{"formula": "Ge₃Si₄Sn₃", "sg": "Imm2, orthorhombic", "case": "-0.75% (001) biaxial strain", "xc": "GGA-PBE", "volume [Å3/atom]": 25.5}
{"formula": "PbSnSSe", "sg": "R3m", "xc": "MACE-MPA-0 (machine-learned potential)", "volume [Å3/atom]": 27.6}